When dicobalt hexacarbonyl tert-butylacetylene adsorbed on fluorinated monoclinic ZrO2(-111), with 18.0 F per nm² (coverage 0.75 per nm², intact) is calculated with r2SCAN+rVV10 (remark: the surface is metastable, as it has a lower form), the closest bonding distance of adsorbate O to surface Zr is 2.56 Å, the largest Co-C bond length change, adsorbed minus free molecule is -0.036 Å and the largest C-O bond length change, adsorbed minus free molecule is 0.019 Å. When the aqueous reaction H3PO4 + Al(OH)2(NHAl(OH)2(H2O))(H2O) → P(O)(OH)2(OAl(OH)2(H2O)) + Al(OH)2(NH2)(H2O) (1 mol dm⁻³ in pure water, undissociated forms, no explicit solvent) is calculated with PBE0-D3(BJ)/SMD//B3LYP-D4 (remark: checked against only a few measurements), the Gibbs free energy change for the reaction at 25 °C is -68.0 kJ/mol. We ran HSE06 ΔSCF on r2SCAN+rVV10 geometries on a surface Al atom (bonded to F and 4 O, and to F of the adsorbate; 1.8 Å below the adsorbate-free surface's top heavy atom) beside intact adsorbed MoF6 on amorphous Al2O3 surface at a coverage of 7.2 F atoms per nm² (areal coverage of 0.90 per square nanometer) (remark: its lab check passed, but had no case like this; one small patch, and a learned potential made the glass; the surface is metastable, as it has a lower form; its calibration, in a metal, may not carry over; at best metastable, as a reacted form is lower) and found that its Al 2p3/2 core-level binding energy (CLBE, from the surface's pre-adsorption vacuum level, aligned to one measured peak) is 82.05 eV. When the gas-phase ion-pair formation e⁻ + MoOCl(OMe) → MoCl(OMe)⁺ + O⁻ + e⁻ is calculated with ωB97M-V//ωB97X-D3(BJ) (remark: not checked against measurements), the thermodynamic threshold (T = 0 K) is 12.59 eV. We ran PBE0-D3(BJ) on gaseous TaCl3(OiPr)2 and found that its d_min(Ta-Cl), central atom to ligand is 2.308 Å, its longest tantalum-chlorine distance from centre to ligand is 2.386 Å, its Ta-O bond distance, center to ligand is 1.834 Å, its intrinsic atomic orbital (IAO) charge of the central Ta atom is 1.56 e and its q_Bader(Ta), central atom is 2.81 e. We ran transition-state theory on rev-vdW-DF2//r2SCAN+rVV10 on dicarbonyl(cyclopentadienyl)(ethyl)ruthenium adsorbed on a full inhibitor layer of butanethiol (bound by BuSH → C4H9S* + ½ H2; 5.7 per nm²), less one molecule per cell, on bare Ru(0001) surface (1.57 nm² surface unit cell) (remark: not checked against measurements; with estimated vibrations) and found that its lg(k_des/s⁻¹), molecular desorption, T = 150 °C is 12.9. We ran ωB97M-V/SMD//B3LYP-D4 on the first transition state in the aqueous cleavage of the Si-N bond of SiH(NH2)2-NHSiH3 (a cluster model of hydrogen-rich nitride or polysilazane) by HF2⁻ (3 further explicit waters, etchant at 1 mol/L, associative path; at this point: Si-F forms) and found that its Si-N WBO (bond to leaving group) is 0.82, its IAO atomic charge at the Si centre is 1.52 e, its leaving N atom charge (IAO) is -1.18 e and its Wiberg bond index of the forming Si–F bond is 0.12. When the aluminum–nitrogen complex (Al_Zn–N_O) in ZnO (zinc(II) oxide) (charge 0, Cs symmetry, local vibrational mode: the 3rd highest of 9) is calculated with r2SCAN meta-GGA, the fraction of the mode's kinetic energy localized on the defect's Al atom is 0.35, the highest single-atom kinetic energy fraction of the mode among 3 O neighbors at 1.81 Å from the defect Al atom is 0.31, the mode kinetic energy fraction on O at 1.81 Å from the defect Al atom (2nd highest value among 3 such neighbors) is 0.16, the mode kinetic energy fraction on O at 1.81 Å from the defect Al atom (3rd highest value among 3 such neighbors) is 0.07 and the vibration angle of the defect's Al atom with respect to the c-axis is 22 degrees.